{"formula": "clean Pt(111) compared with amorphous SiO2 with an OH density of 4.1 nm⁻²", "case": "initial uptake of HfCl4 after the inhibitor bis(dimethylamino)dimethylsilane (100 Pa; a layer with a one-molecule gap in each cell wherever it stays), precursor partial pressure 10 Pa", "xc": "transition-state theory on optB88-vdW//r2SCAN+rVV10 (no better than guessing on published processes)", "remark": "r2SCAN+rVV10 missed its lab check on sticking probabilities; first steps on ideal surfaces, not a film's selectivity; one patch of a glass that a learned potential made; the limits are for a further step that takes 1 s or no time; the slab has a lower form; this approach missed its lab check on selectivity; uptake on Pt(111) may be too high; uptake on SiO2 may be too high", "log10 uptake-rate ratio, Pt(111) over SiO2, at 350 °C (lower bound)": -1.1, "upper end of the range of log10(rate on Pt(111) / rate on SiO2) for uptake at 350 °C": 1.0}